Calculated properties

With HSE06, we obtain for Sc3RhCo2 [P4/mmm] a net spin moment of 0.08 μ_B/atom. Calculations on a neutral tellurium vacancy defect in Ba₂AgCuTe₂F₂ [P4̄m2] (32-atom cell, from the pure elements) with optB88-vdW (remark: doubtful: it includes the strain energy of another functional's geometry) yield an E_form of 1.49 eV. With r²SCAN, we obtain for the (0 0 1) surface plane of RuRh₅Al₆ [Immm] (18.9 Å film) a mean nearest-neighbour distance of 2.546 Å, a geometric slab thickness excluding atomic radii of 16.83 Å and a closest atom–atom distance of 2.504 Å. Calculations on TlBO₃ [R3̄c] with GGA-PBEsol yield a ΔE_f of -1.59 eV atom⁻¹. Calculations on the (0 1 0) surface plane of V₄Pd [Fmmm] (8.5 Å film) with HSE06 (remark: doubtful: it includes the strain energy of another functional's geometry) yield an E_surf of 2.36 J/m2. With rVV10, we obtain for a sheet of GeS [P3m1] (3 layers) a mean nearest-neighbour distance of 2.442 Å, an out-of-plane distance between the outermost atoms of 10.39 Å and an average interlayer spacing of 4.518 Å. With v2-sregTM, we obtain for a thin film exposing the (100) face of Ti₃Ru₄Al (about 9 Å thick ({110} on the underlying cubic axes), with Ir for the outermost Al) an electron work function of 4.76 eV. Calculations on the (100) surface of Ba2ScO4 [I4/mmm] (4.1 Å film) with GGA-PBEsol yield an electron work function of 4.24 eV. Calculations on neutral antisite bismuth on the strontium sublattice in Sr₂LuBiO₆ [C2/m] (30-atom cell, from the pure elements) with SevenNet-0 (machine-learned potential) yield an E_form of 3.75 eV. Calculations on silver on the rhodium site in Sc₄RhNi₂Zn [R3̄m] (1 in 4) with AM05 (remark: doubtful: it includes the strain energy of another functional's geometry) yield a substitution energy E_sub of 1.62 eV. With r²SCAN, we obtain for the (0 1 0) surface plane of SrLaAgSTe₂ [Cmcm] (21.6 Å film) an E_surf of 0.54 J/m2. Calculations on a two-dimensional structure of MgV₂Cl₆ [C2/m] (1 layer) with HSE12 (remark: not the ground state) yield a m_e* of 0.88 m_0. Calculations on CaCuBi [P6₃mc] with GGA-PBEsol yield a calculated bandgap energy of 0.00 eV. Calculations on lead on the iron site (4-fold site) in Fe₅B₂Si [Fmmm] (1 in 20) with optB88-vdW yield a density of states within about 0.4 eV of the Fermi energy of 0.896 states/eV per atom, an electron spin polarization in an energy window around E_F of -39.22 %, a total spin magnetic moment of the cell of 29.3 μ_B and a largest local spin magnetic moment μ_spin of 2.053 μ_B. With B3PW91, we obtain for MgZnMo2O8 [P2] (remark: doubtful: it includes the strain energy of another functional's geometry) a ΔH_mix relative to ZnMoO₄ (P2/c) and MgMoO₄ (P2/c) of -0.342 meV atom⁻¹. With GGA-PBEsol, we obtain for Cs6Na3Ir3O2Cl16 [P1] (close pair) a total spin magnetic moment of the cell of 2 μ_B, a largest local spin magnetic moment μ_spin of 0.673 μ_B and an E(pair) − E(isolated defects) of -0.493 eV. With WC, we obtain for Be₃HgTe₂S₂ [Cmm2] a transverse wave speed c_T in a polycrystalline solid of 2.376 km/s and a Θ_D (elastic) of 287.6 K. Calculations on selenium on the sulfur site (site 1 of 2) in Nb₂S [C2/m] (1 in 12) with PET-MAD-S 1.6 (machine-learned potential) yield a substitution energy E_sub of 0.64 eV. Calculations on Sr₂ZnPBi [P2₁/m] with r²SCAN yield a m_h* (harmonic average over directions) of 0.122 m_0. With r²SCAN, we obtain for the (10-10) surface of Ti2Rh3Cu [P-3m1] (11.1 Å film) an electron work function of 4.06 eV. Calculations on La₂PdAgGe₂ [P6̄m2] with r2SCAN+SOC yield a density of states within about 0.4 eV of the Fermi energy of 0.616 states/eV per atom. With r²SCAN, we obtain for the (1 1 0) surface plane of Heusler VRu₂Ga (6.3 Å film) a density of states within about 0.2 eV of the Fermi energy of 0.821 states/eV per atom. With HSE06, we obtain for Cs₂MnCl₆ [Fm3̄m] a calculated bandgap energy of 2.28 eV. With PET-OMat-S (machine-learned potential), we obtain for a neutral arsenic vacancy defect (site 2 of 3) in La₄As₃Se [P2/c] (32-atom cell, from the pure elements) an E_form of 3.77 eV.